DFT results

monoclinic β-Ga2O3 (C2/m) with 4.17% of the Ga atoms replaced by Nb (1.6×10²¹ cm⁻³), periodically repeated neutral dopants, site with 6 O neighbors and point symmetry m, r2SCAN lattice constants of the pristine host, no SOC | r2SCAN (remark: not checked against measurements; dopant states pin the Fermi level, so the carrier count is an estimate) | mean energy of the fourth-lowest majority-spin Nb d level in the conduction band (above the valence band edge) 4.51 eV | bottom of the fourth-lowest majority-spin Nb d level in the conduction band (above the valence band edge) 4.44 eV | top of the fourth-lowest majority-spin Nb d level in the conduction band (above the valence band edge) 4.69 eV | filling of the fourth-lowest majority-spin Nb d level in the conduction band 0.0 % | share on Nb of the fourth-lowest majority-spin Nb d level in the conduction band 75 %